Calculated properties

When hafnium-site scandium in HfTaV$_2$Ge$_2$ (hafnium tantalum vanadium germanide) (space group P4mm) (site fraction 1/4) is calculated with HSE06, the substitutional energy is 0.0 eV.
When oxygen-site fluorine in Bi$_3$Se$_3$O (space group P6$_3$/m) (site fraction 1/4) is calculated with PBEsol, the substitutional energy is -0.2 eV.